DFT (PBEsol) run on SnZnTe2 [R-3m], at the lattice parameters of PbZnTe2 finished: density of states within about 0.2 eV of the Fermi level = 0.317 states/eV per atom, mean Fermi velocity = 7.434 10⁵ m/s
DFT (PBE) run on MoRu3 [Imm2], +0.75% [001] uniaxial strain finished: density of states within about 0.2 eV of the Fermi level = 0.854 states/eV per atom, mean Fermi velocity = 4.927 10⁵ m/s
DFT (PBEsol) run on NbW2Mo [Pmmm], +3.38% shear, axes [100] and [001] finished: density of states within about 0.2 eV of the Fermi level = 0.425 states/eV per atom, mean Fermi velocity = 7.647 10⁵ m/s, energy relative to the unstrained cell = 5.340 meV/atom, shear stress = 3.380 GPa
DFT (PBEsol) run on ZrNb3Al2C2 [P3m1], under an applied pressure of 6 GPa finished: density of states within about 0.2 eV of the Fermi level = 0.377 states/eV per atom
DFT (r2SCAN) run on NaBi2 [Fd-3m] (remark: doubtful) finished: density of states within about 0.2 eV of the Fermi level = 0.341 states/eV per atom
DFT (r2SCAN) run on CoAl (cobalt aluminide) [Cm] finished: density of states within about 0.2 eV of the Fermi level = 0.585 states/eV per atom, spin polarisation near the Fermi level = -35.22 %, largest spin moment on one atom = 1.323 μB
r2SCAN+rVV10 run on WSeTe [P3m1] (remark: doubtful) finished: density of states within about 0.2 eV of the Fermi level = 0.261 states/eV per atom
DFT (PBEsol) run on Rh (rhodium) [P63/mmc] finished: density of states within about 0.2 eV of the Fermi level = 1.445 states/eV per atom